crystal  system  theory  remark  result
[Ta(C2H4O2)(OH)3(H2O)]⁰(aq)  distorted octahedral, singlet, ligand bound by 2 alcohol O; ligand, in any protonation state: ethylene glycol  B3LYP-D4/C-PCM with no outer waters  -  bond distance d(O–H) for the H with the most positive atomic charge 0.971 angstrom; vibrational zero-point energy 330.5 kJ mol⁻¹; coordination number of Ta 6
amorphous In-Ga-Zn-O (In:Ga:Zn = 1:3:2)  O atom (bonded to 1 In and 2 Ga at 1.86 to 2.13 Å), no defects, quench #7  HSE06 on r2SCAN geometries  such values missed their lab check; a learned potential made the glass  ¹⁷O quadrupole coupling constant (C_Q) 4.39 MHz